Computed values

With PBE, we obtain for the rhombohedral Li₃Al₂(0001) surface (space group R3̄m) (4.7 Å slab) a mean nearest-neighbor separation of 2.660 angstrom, a film thickness t from the outermost nuclear positions of 4.117 angstrom and a minimum interatomic distance of 2.648 angstrom.
With LDA, we obtain for neutral antisite tantalum on the tungsten sublattice in hexagonal TaWS₂Se₂ (space group P6̄m2) (24-atom simulation cell) a density of states within about 0.4 eV of the Fermi energy of 0.470 states/eV per atom.
With PBE, we obtain for the trigonal AuCuSnBi(112̄0) surface (space group P3m1) (8.9 Å slab) a work function Φ of 4.36 eV.
With B3LYP, we obtain for a sheet of monoclinic BiSbN₂F₂ (space group C2/c) (1-layer-thick film) an EA of 4.12 eV.
With PBE, we obtain for a neutral arsenic vacancy in tetragonal Al₄P₂AsSb (space group P4̄2m) (32-atom simulation cell) (remark: doubtful) a net magnetic moment of the simulation cell (spin only) of 0.255 Bohr magnetons and a highest spin magnetic moment among all atomic sites of 0.007 Bohr magnetons.
With MS2, we obtain for a sheet of Pt₂Pd₂Se₄Te₃S (remark: doubtful) an EA of 3.80 eV.
Calculations on the hexagonal HfSi(101̄0) surface (space group P6₃/mmc) (6.4 Å slab) with PBEsol (remark: doubtful) yield a density of states within about 0.2 eV of the Fermi energy of 0.314 states/eV per atom.
Calculations on trigonal Ge₃Si (space group P3m1) with PBE0 yield a computed largest energy gap near the Fermi level of 1.160 eV and a computed ε(lowest unoccupied) − ε(highest occupied) of 1.160 eV.
With PBE0@PBE, we obtain for the (10-11) surface of lonsdaleite (C) (space group P63/mmc) (6.8 Å film, hydrogen-capped) an E_vac − E_VBM of 4.47 eV.
Calculations on orthorhombic MgZn₄O₅ (space group Imm2) with SevenNet-0 (machine-learned potential) yield an isotropic shear modulus μ (Hill approximation) of 38.75 GPa, a VRH Young's modulus of 105.4 GPa and a Hill-averaged Poisson ratio of 0.361.
With PBE+D3(BJ), we obtain for monoclinic Nb₂WMoS₈ (space group Cm) a formation energy per atom of -1.07 eV per atom.
Calculations on thorium-site zirconium in cubic ThB₆ (space group Pm3̄m) (1 of 4 replaced) with r2SCAN (remark: doubtful) yield a substitution energy E_sub of 2.45 eV.